an isolated pair of neutral Mn and Rb atoms (lowest electronic state found, classical scattering by the repulsive part of the potential, Rb striking Mn at rest, by laboratory energy) was studied in scalar-relativistic r2SCAN (remark: not checked against measurements), where its nuclear stopping cross section at 256 eV equals 476 eV Å², its nuclear stopping cross section at 767 eV equals 880 eV Å², its nuclear stopping cross section at 2556 eV equals 1580 eV Å² and its nuclear stopping cross section at 7667 eV equals 2380 eV Å².
A Si atom (bonded to 1 O at 1.67 Å, 1 N at 1.78 Å and 2 Si at 2.37 to 2.40 Å; 0.7 Å into the Si from the interface) in a stack of Si4O5N2 on Si(001) was studied in DFT-HSE06 (remark: one small model of the interface), where its ground-state Si partial charge from intrinsic atomic orbitals equals 0.94 e.
Within DFT-HSE06, selenium-site tellurium in 2H-tungsten(IV) selenide (chemical potentials referenced to the elemental phases) (remark: not checked against measurements) is found to have a formation energy for E_F in the middle of the band gap of 0.89 eV, a q minimizing the formation energy E_f(q) at E_F = E_g/2 above the VBM of 0.00 e and a formation energy in the 0 charge state with the Fermi level at the valence band maximum of 0.89 eV.
Within harmonic transition-state theory on r2SCAN+rVV10//rev-vdW-DF2, the elementary step H2O* + Cl* → HCl* + OH* on Ir(111) (remark: the same calculation in rev-vdW-DF2 missed its lab check on barriers) is found to have a log10 of the site-normalized forward rate constant in s⁻¹ at unit coverages, 200 °C of -3.2, a log10 of the site-normalized forward rate constant in s⁻¹ at unit coverages, 300 °C of -0.3, a log10 of the site-normalized forward rate constant in s⁻¹ at unit coverages, 400 °C of 1.7 and a log10 of the reverse rate coefficient in s⁻¹ per surface site at 300 °C, for unit coverages of the reacting species of 11.8.
the gas-phase dissociative ionization e⁻ + TaCl5(NH3) → TaCl4(NH3)⁺ + Cl + 2 e⁻ was studied in ωB97M-V//ωB97X-D3(BJ) (remark: not checked against measurements), where its thermochemical threshold at 0 K equals 10.46 eV.
The reaction Ru(dmbd)(CO)3 → Ru(dmbd)(CO)2* + CO (Ru(dmbd)(CO)3 = tricarbonyl(2,3-dimethylbutadiene)ruthenium) at a full inhibitor layer of butanal (bound by butanal → C4H8O*; 0.9 per nm²) on amorphous Si3N4 film surface with NH2 and NH site densities of 4.3 and 4.3 nm⁻², respectively (slab cell with a surface area of 1.16 nm²) was studied in ωB97M-V//r2SCAN+rVV10 (remark: not checked against measurements; from a constrained structure, not a true saddle; its edge-sharing tetrahedra may be unusually reactive; one patch of a glass that a learned potential made; the constraint may raise the top; the slab has a lower form; the true top may be higher), where its E_TS relative to the separated reactants equals 0.91 eV, its surface reaction barrier starting from the adsorbed state equals 1.77 eV and its change in transition-state energy on inhibition, inhibited minus uninhibited, most favourable site on each surface equals -0.33 eV.
Within B2GP-PLYP-D3(BJ)//ωB97X-D3(BJ), the gas-phase dissociative ionization e⁻ + RhCp(CO)2 → RhCp(CO)⁺ + CO + 2 e⁻ (remark: not checked against measurements) is found to have a thermochemical threshold at 0 K of 9.42 eV.
C2/m β-Ga2O3 with 2.5% Sn substitution on the Ga sublattice (9.5×10²⁰ dopants/cm³) (neutral impurity under periodic boundary conditions, site surrounded by 6 O, cell held at the undoped r2SCAN lattice, without spin-orbit coupling) was studied in LAK on r2SCAN geometries (remark: not checked against measurements), where its E_F − E_C (undoped host with the same number of electrons in jellium) equals 1.026 eV.
An In atom (bonded to 5 O; 3.65 Å from the defect) at interstitial H (charge +1; as a hydroxyl; nearest metals Ga at 2.6 Å, In at 2.8 Å, Ga at 2.9 Å, Zn at 3.0 Å and Zn at 3.4 Å) in a-InGaZnO4 at a low density of 4.75 g/cm³ was studied in DFT-r2SCAN (remark: such values missed their lab check, which had only other elements; a learned potential made the glass; the sign means little, as η is near 1), where its ¹¹⁵In NMR quadrupolar coupling parameter C_Q equals 268 MHz and its EFG tensor asymmetry equals 0.95.
Within DFT-r2SCAN, copper in place of an niobium atom in amorphous NbN (unweighted average over sites) (remark: not checked against measurements; a learned potential made the glass) is found to have a substitution energy relative to bulk Cu and bulk Nb of 2.38 eV.
interstitial O in amorphous In-Ga-Zn oxide (In:Ga:Zn = 10:1:1) (at a site where it rests at charge 0 as a peroxide ion, with O bonded to In at 2.18 Å, In at 2.26 Å, and O bonded to In at 2.16 Å, In at 2.22 Å) was studied in DFT-r2SCAN (remark: a learned potential made the glass; not checked against measurements, and a related check on crystals missed; the RPA puts such levels lower in energy; one site in one model), where its (−2/0) defect level below the bottom of the conduction band equals 0.43 eV.
Within DFT-PBEsol, polar orthorhombic (Pca21) ZrO2 with La on 12.5% of the cation sites and Ta on 12.5% of the cation sites (stress-free, one quasi-random Zr24La4Ta4O64 cell, single domain, axis 1 the long one and 3 along the polarization as counted from fluorite) (remark: not checked against measurements; the polar phase is strongly distorted) is found to have a 31 component of the piezoelectric stress tensor e of -2.28 C/m2, a 32 component of the piezoelectric stress tensor e of -2.01 C/m2, a 15 component of the piezoelectric stress tensor e of -0.44 C/m2 and a 24 component of the piezoelectric stress tensor e of 0.76 C/m2.
Within PBEsol on HSE06 geometries, an O vacancy with added H (charge 0; spin moment 1 μB; 1.1 Å into the Si from the interface; nearest its centre are Si at 1.6 Å, H at 1.6 Å and Si at 1.7 Å) in a stack of SiO2-covered Si(001) (model #2) (remark: atoms' shifts narrowly missed their lab check; one small model of the interface; the passivant doesn't stay bonded at the defect) is found to have a defect-induced initial-state O 1s core-level shift for one atom 4.4 Å from the defect center of 0.00 eV, a defect-induced Si 2p XPS binding energy shift in the initial-state approximation for the one atom of the lower-valued of 2 types located 4.5 Å from the center of the defect of -0.06 eV, an initial-state Si 2p core-electron binding energy shift (ΔCEBE) induced by the defect on one atom lying 4.5 Å from its centre, the higher in value of 2 classes at that radius of 0.04 eV, a defect-induced initial-state Si 2p core-level shift for one atom 4.8 Å from the defect center of -0.87 eV and a defect-induced initial-state O 1s core-level shift for one atom 4.8 Å from the defect center of 0.01 eV.
Be-doped rock-salt MgO (2 Be replacing Mg in 16 formula units) ((111) epilayer at -1% biaxial strain, single SQS cell of P1 symmetry) was studied in r2SCAN+rVV10 (remark: not checked against measurements), where its O weight at the valence band maximum (VBM) equals 0.97, its fractional contribution of oxygen to the conduction band edge equals 0.50, its fractional contribution of magnesium to the conduction band edge equals 0.39 and its fractional contribution of beryllium to the conduction band edge equals 0.12.
Within detailed balance with unit sticking on r2SCAN+rVV10//rev-vdW-DF2, CH3CHO adsorbed on the Al/Co termination of CoAl(110) (remark: the same calculation in rev-vdW-DF2 missed its lab check on binding energies; the slab's lower magnetic state isn't used) is found to have a log10 of the desorption rate constant in s⁻¹ at 200 °C of -1.6, a log10 of the desorption rate constant in s⁻¹ at 300 °C of 1.9 and a log10 of the desorption rate constant in s⁻¹ at 400 °C of 4.2.
the gas-phase ion-pair formation e⁻ + CrMe → Cr⁺ + CH3⁻ + e⁻ was studied in CCSD(T)//ωB97X-D3(BJ) (remark: not checked against measurements), where its thermochemical threshold at 0 K equals 8.71 eV.